Computed values

At the GFN1-xTB (tight binding) level, gallium(III) phosphide (GaP) [P-6m2] (under 1.5 GPa) shows an enthalpy relative to the P63/mmc structure of -9.190 meV/atom.
At the PET-MAD-S 1.6 (machine-learned potential) level, gallium(III) nitride (GaN) [Fmm2] (under 1.5 GPa) (remark: doubtful: it includes the strain energy of another functional's geometry) shows an enthalpy relative to the P63/mmc structure of -51.36 meV/atom.
According to r²SCAN+rVV10, CoSe [Fm-3m] (at 3 GPa) (remark: doubtful: it includes the strain energy of another functional's geometry) has an enthalpy relative to the P63/mmc structure of 212.9 meV/atom.
According to PBE, zinc-blende hafnium mononitride (under 5 GPa) (remark: doubtful: it includes the strain energy of another functional's geometry) has an enthalpy relative to the P63/mmc structure of 317.2 meV/atom.